Calculated properties

BaSr2AlO4F [I4/mcm, no. 140], bismuth on the strontium site (BiSr), 1 of 8 replaced by PBEsol => total spin magnetic moment of the cell 1 μB, maximum spin magnetic moment on a single atom 0.202 μB
LiAgPb2Cl6 [R3], neutral Cl vacancy (site 1 of 2), 40-atom cell by PBEsol => total spin magnetic moment of the cell 1 μB, maximum spin magnetic moment on a single atom 0.134 μB